First-principles data

formula; symmetry; case; theory; remark; ⁷³Ge isotropic HF parameter a [MHz]; ⁷³Ge dipolar hyperfine constant T (A∥ = a_iso + 2T) [MHz]
beta-Si3N4; P63/m; Ge on N's site, charge 0, spin 1/2, on the N site with 3 Si at a mean 1.73 Å, about C3h symmetry, nucleus: Ge with 3 Si at 2.14 Å, part of the defect and with the most spin; r2SCAN on HSE06 geometries; "this charge is never the stable one; the isotropic part lacks core polarization"; -15.8; -36.0
rutile GeO2; P42/mnm; vacancy of Ge, charge 0, spin 1, about Cs symmetry, nucleus: Ge with 6 O at 1.78 to 2.13 Å, 2.83 Å from the atom with the most spin; PBEsol on HSE06 geometries; "a lower, rearranged state exists; the state is in doubt; the ground state is unsure; the isotropic part lacks core polarization"; -2.80; -0.61
zinc-blende Si0.5Ge0.5; -; silicon vacancy next to a phosphorus-on-germanium substitution, an ordered alloy, charge 0, spin 1/2, about Cs symmetry, nucleus: Ge with 4 Si at 2.40 to 2.41 Å, 3.99 Å from the atom with the most spin, mean of 2 alike; PBEsol on HSE06 geometries; the isotropic part lacks core polarization; -9.28; -1.92
germanium; -; divacancy, at the measured lattice, charge -3, spin 1/2, about C1 symmetry, nucleus: Ge with 3 Ge at 2.49 to 2.53 Å, 4.28 Å from the atom with the most spin; r2SCAN on HSE06 geometries; "probably depends on the cell's size; sensitive to the k-mesh; rough, as it's sensitive to the k-mesh; the isotropic part lacks core polarization"; -10.3; -1.01
silicon; -; nitrogen interstitial next to germanium on a lattice site, charge 0, spin 1/2, about Cs symmetry, nucleus: Ge with 4 Si at 2.41 to 2.49 Å, part of the defect, 3.98 Å from the atom with the most spin; DD-PBE0 on HSE06 geometries; the isotropic part lacks core polarization; 0.06; 0.02